DFT results

## WSSe, nanosheet, -1.5% biaxial strain in its plane
GGA-PBE results
remark: doubtful
electron affinity χ: 3.98 eV

## CoCl$_{2}$, nanosheet, +3.6% biaxial strain in its plane
HSE results
electron affinity χ: 4.10 eV